Simulation summary

With r²SCAN+rVV10, we obtain for niobium disulfide (P6_3/mmc, hexagonal) a monolayer thickness between outermost atomic centers of 3.12 angstrom, a monolayer strain on release from the crystal of 0.0 %, an interlayer spacing in the crystal of 6.07 angstrom and a nearest atom-pair distance across the interlayer gap of 3.52 angstrom.